Computed values

In experiments on Pd2Mn (Pnma), the ordered moment is 4 μB (orthorhombic, powder, for Mn, sample with 32 at% Mn, neutron diffraction). At the DFT (r2SCAN) level, Pd2Mn in Pnma shows an electronic density of states near the Fermi level (within about 0.4 eV) of 0.352 states/eV per atom and a largest local spin magnetic moment μ_spin of 4.162 μB.
At the DFT (PBEsol) level, In at the Pt position (site 3 of 3) in Pt4SSe7 in Pm (1 out of 8) shows an electronic density of states near the Fermi level (within about 0.4 eV) of 0.236 states/eV per atom.